Calculated properties

gas-phase dissociative ionization e⁻ + Pd(NH2)(hfac) → Pd(hfac) + NH2⁺ + 2 e⁻, hfac: hexafluoroacetylacetonato; PBE0-D3(BJ)//ωB97X-D3(BJ) (remark: not checked against measurements); thermodynamic threshold energy at 0 K 13.12 eV
gas-phase ion-pair formation e⁻ + BMe2Ph → BMe2⁺ + Ph⁻ + e⁻; CCSD(T)//ωB97X-D3(BJ) (remark: not checked against measurements); thermodynamic threshold energy at 0 K 9.96 eV
reaction WBr6(g) + e⁻ → WBr5(g) + Br⁻(g); CCSD(T)//ωB97X-D3(BJ) (remark: not checked against measurements; some of this molecule's thresholds have a large triples correction); thermodynamic threshold energy at 0 K -1.98 eV
gas-phase dissociative ionization e⁻ + InMe2(iBu) → InMe(iBu) + CH3⁺ + 2 e⁻; CCSD(T)//ωB97X-D3(BJ) (remark: not checked against measurements); thermodynamic threshold energy at 0 K 12.53 eV
the gas-phase dissociative ionization e⁻ + InCl2(NMe2) → InCl2 + NMe2⁺ (rearranged) + 2 e⁻; r2SCAN-D4//ωB97X-D3(BJ) (remark: not checked against measurements); thermodynamic threshold energy at 0 K 8.07 eV
gas-phase ion-pair formation e⁻ + Zr(NH2)(NMe2) → Zr(NH2)⁻ + NMe2⁺ (rearranged) + e⁻; PBE0-D3(BJ)//ωB97X-D3(BJ) (remark: not checked against measurements; a ground state's spin is unsure); thermodynamic threshold energy at 0 K 9.14 eV
gas-phase dissociative ionization e⁻ + BMe2(SMe) → BMe2 + SMe⁺ (rearranged) + 2 e⁻; B2GP-PLYP-D3(BJ)//ωB97X-D3(BJ) (remark: not checked against measurements); thermodynamic threshold energy at 0 K 12.39 eV
the gas-phase ion-pair formation e⁻ + Ge(NMe2)2 → Ge(NMe2)⁻ + NMe2⁺ (rearranged) + e⁻; r2SCAN-D4//ωB97X-D3(BJ) (remark: not checked against measurements; a ground state's spin is unsure); thermodynamic threshold energy at 0 K 8.23 eV
gas-phase electron-impact loss of the hmds ligand as a rearranged cation from TiCl3(hmds), leaving neutral TiCl3 with 2 e⁻ in the final state, hmds: bis(trimethylsilyl)amido; PBE0-D3(BJ)//ωB97X-D3(BJ) (remark: not checked against measurements); thermodynamic threshold energy at 0 K 9.29 eV
gas-phase dissociative ionization e⁻ + TeH(NHtBu) → TeH⁺ + NHtBu + 2 e⁻; r2SCAN-D4//ωB97X-D3(BJ) (remark: not checked against measurements); thermodynamic threshold energy at 0 K 10.81 eV
the gas-phase dissociative electron attachment e⁻ + Si(OMe)3(Me-amd) → Si(OMe)2(Me-amd)⁻ (rearranged) + OCH3, Me-amd: N,N'-dimethylacetamidinato; r2SCAN-D4//ωB97X-D3(BJ) (remark: not checked against measurements); thermodynamic threshold energy at 0 K 3.72 eV
the gas-phase dissociative electron attachment e⁻ + Se(tBu)2 → Se(tBu)⁻ + tBu; PBE0-D3(BJ)//ωB97X-D3(BJ) (remark: not checked against measurements); thermodynamic threshold energy at 0 K 0.42 eV
gas-phase dissociative ionization e⁻ + SbCl3(OMe2) → SbCl3 + Me2O⁺ + 2 e⁻; PBE0-D3(BJ)//ωB97X-D3(BJ) (remark: not checked against measurements); thermodynamic threshold energy at 0 K 9.96 eV
gas-phase dissociative electron attachment e⁻ + Sc(NMe2)2(OH) → Sc(NMe2)(OH)⁻ + NMe2; ωB97M-V//ωB97X-D3(BJ) (remark: not checked against measurements); thermodynamic threshold energy at 0 K 3.08 eV
gas-phase dissociative ionization e⁻ + GaMe3(thf) → GaMe3⁺ + THF + 2 e⁻, thf: tetrahydrofuran; r2SCAN-D4//ωB97X-D3(BJ) (remark: not checked against measurements); thermodynamic threshold energy at 0 K 8.98 eV
gas-phase dissociative electron attachment e⁻ + SbCl2(NHtBu) → SbCl(NHtBu)⁻ + Cl; ωB97M-V//ωB97X-D3(BJ) (remark: not checked against measurements); thermodynamic threshold energy at 0 K 1.94 eV
gas-phase dissociative electron attachment e⁻ + Zr(OMe)4(SMe2) → Zr(OMe)3(SMe2)⁻ (as loosely held pieces) + OCH3; ωB97M-V//ωB97X-D3(BJ) (remark: not checked against measurements); thermodynamic threshold energy at 0 K 4.64 eV
the gas-phase dissociative ionization e⁻ + GeCl2(OiPr) → GeCl(OiPr)⁺ + Cl + 2 e⁻; CCSD(T)//ωB97X-D3(BJ) (remark: not checked against measurements); thermodynamic threshold energy at 0 K 11.26 eV
gas-phase dissociative ionization e⁻ + NbF5(NCMe) → NbF5 + MeCN⁺ + 2 e⁻, NCMe: acetonitrile; ωB97M-V//ωB97X-D3(BJ) (remark: not checked against measurements); thermodynamic threshold energy at 0 K 12.73 eV
the gas-phase dissociative ionization e⁻ + SiCl3(OiPr) → SiCl3⁺ + OiPr + 2 e⁻; CCSD(T)//ωB97X-D3(BJ) (remark: not checked against measurements); thermodynamic threshold energy at 0 K 13.07 eV
the gas-phase dissociative ionization e⁻ + GaMe2(hmds) → GaMe(hmds)⁺ + CH3 + 2 e⁻, hmds: bis(trimethylsilyl)amido; ωB97M-V//ωB97X-D3(BJ) (remark: not checked against measurements); thermodynamic threshold energy at 0 K 8.69 eV
the gas-phase dissociative ionization e⁻ + SiCpF3 → SiCpF2⁺ (rearranged) + F + 2 e⁻; CCSD(T)//ωB97X-D3(BJ) (remark: not checked against measurements); thermodynamic threshold energy at 0 K 13.73 eV
gas-phase dissociative ionization e⁻ + InCl2(iPr-amd) → InCl(iPr-amd) + Cl⁺ + 2 e⁻, iPr-amd: N,N'-diisopropylacetamidinato; B2GP-PLYP-D3(BJ)//ωB97X-D3(BJ) (remark: not checked against measurements); thermodynamic threshold energy at 0 K 16.95 eV
the gas-phase dissociative ionization e⁻ + Y(iPr)Cl2 → Y(iPr)Cl + Cl⁺ + 2 e⁻; B2GP-PLYP-D3(BJ)//ωB97X-D3(BJ) (remark: not checked against measurements); thermodynamic threshold energy at 0 K 18.27 eV